Calculations on Cs2LiVCl6 [Fm-3m] with time-dependent LDA yield a TDDFT principal electron energy-loss peak position of 22.6 eV.

With r2SCAN+rVV10 with independent particles and HSE06's gap, at 589 nm, we obtain for Rb4Hg3Sn3F18 [C2/m, monoclinic] a birefringence Δn at 589 nm for a photon energy below the direct gap of 0.435 and a n at 589 nm (for ħω < direct Eg) of 1.78.

With r²SCAN, we obtain for ScZr3Fe8 [R3m, rhombohedral] a mass per unit volume of 7.15 g/cc, an energy above the lowest-energy combination of other phases of -1 meV atom⁻¹, a cohesive energy of 5.07 eV per atom and a N(EF) of 0.52 per eV per atom.

With r²SCAN, we obtain for BaTi(AsO4)2 [C2/m] a V/N of 14.8 Å3/atom.